Compound & Space group & Theory & E_compound − E_competing phases [meV/atom] \\
\hline
triclinic CsSeS & P-1 & r2SCAN+rVV10 & 41 \\
AgBe2AlTe4 & Pmn21 & r2SCAN+rVV10 & 33 \\